Computed values

PBEsol run on V5GeSi2 (space group I4/mcm), (310) surface finished: surface energy per unit area = 2.58 J/m²
an optimally tuned hybrid (PBE-based) run on chalcopyrite lithium indium ditelluride finished: tuned short-range Hartree–Fock exchange fraction = 35.5 %, position variance ⟨r²⟩ − ⟨r⟩² of the tuning Wannier function = 2.87 Å²
r²SCAN run on (10-14)-oriented NaScTe2 surface (space group R-3m) finished: adsorption energy E_ads of O at the r2SCAN level = 0.618 eV, DFT-r2SCAN OOH adsorption energy = 3.48 eV, E_ads(O) − E_ads(OOH) (r²SCAN) = -2.87 eV
r2SCAN+rVV10 run on LiScZn17 (space group R3m) finished: ΔE_f = -0.13 eV atom⁻¹